Simulation summary

Formula	Space group	System	Method	Remark	Substitution energy [eV]
hexagonal TiW2CN2	P-6m2, no. 187	Bi dopant on a W site (BiW), sublattice concentration 1/8	GGA-PBEsol	-	7.94
GeSiO4	Cmmm	Ga substituting for Si, 1 in 8	GGA-PBEsol	doubtful: it includes the strain energy of another functional's geometry	4.22
rhombohedral InAlS3	R-3, no. 148	Sn dopant on an Al site (SnAl), sublattice concentration 1/6	PBE+D3(BJ)	doubtful: it includes the strain energy of another functional's geometry	2.43
orthorhombic ordered AlP0.25As0.75	Amm2, no. 38	Sb dopant on an As site (SbAs) (site 2 of 2), sublattice concentration 1/12	r²SCAN	doubtful: it includes the strain energy of another functional's geometry	1.11
ScAlN2	R-3m	Zr substituting for Sc, under +2% of biaxial strain in the (0001) plane ({111} on the underlying cubic axes), 1 in 8	PET-MAD-S 1.6 (machine-learned potential)	-	0.58
rhombohedral ordered In0.75Ga0.25As	R3m, no. 160	P dopant on an As site (PAs) (site 4 of 4), sublattice concentration 1/16	GGA-PBEsol	-	-0.08
Li9Al4	P-1	Ge substituting for Al (site 1 of 2), 1 in 8	SevenNet-0 (machine-learned potential)	-	-0.57
KH2PO3Te	Cm	Si substituting for P, 1 in 4	r²SCAN	-	-0.92